ordered HgSe0.75Te0.25 (P3m1), Ag_Hg (site 1 of 4), 1 in 16; r2SCAN meta-GGA; substitution energy E_sub: 0.4 eV
Mn2SrAs2 (P-3m1), Al_As, 1 in 12; DFT (PBEsol) (remark: not the ground state); substitution energy E_sub: 2.4 eV
SnSi5 (I-4m2), Sb_Sn, 1 in 5; AM05 (remark: doubtful: it includes the strain energy of another functional's geometry); substitution energy E_sub: 0.5 eV
TiZrHf2N4 (P2/m), W_Ti, 1 in 4; DFT (PBE); substitution energy E_sub: 3.3 eV
ordered Ga0.5Al0.5N (P3m1), Sn_Ga (site 2 of 2), 1 in 8; PBE+rVV10L (remark: doubtful: it includes the strain energy of another functional's geometry); substitution energy E_sub: 3.2 eV
ordered Sn0.25Si0.75 (P-3m1), Ge_Si (next to 4 Si), 1 in 24; MACE-MPA-0 (machine-learned potential); substitution energy E_sub: -0.1 eV
CdZn2Sb2P4 (P-42m), Cu_Cd, 1 in 4; DFT-LDA (remark: doubtful: it includes the strain energy of another functional's geometry); substitution energy E_sub: 0.6 eV
β-CdH2O2, Ca_Cd, 1 in 9; r²SCAN+rVV10; substitution energy E_sub: -4.4 eV